formula, case, functional, remark, result
clean (1̄11) face of HfO₂ in the monoclinic phase, "surface Hf atom (bonded to 6 O, and to Cl of the adsorbate; 1.3 Å below the adsorbate-free surface's top heavy atom; one of 4 alike) beside the adsorbed product of the step ZrCl4 → ZrCl3* + Cl*, θ = 0.76 nm⁻²", r2SCAN+rVV10, the product may have lower forms, d_min(Hf–O) 2.05 Å; largest bond length d(Hf–O) 2.23 Å; interatomic distance of the Hf-Cl bond (substrate to adsorbate) 2.55 Å
CH₃-functionalized a-SiO₂ with 4.1 Si-CH₃ sites per nm², "Hf atom (bonded to 4 O, and to O of the surface) of intact adsorbed Hf(OEt)4, θ = 0.34 nm⁻²", r2SCAN+rVV10, "one small patch, and a learned potential made the glass", d_min(Hf–O) 1.92 Å; largest bond length d(Hf–O) 1.96 Å; Hf–O bond length to the surface 2.65 Å; height above the topmost non-hydrogen atom of the adsorbate-free surface 1.0 Å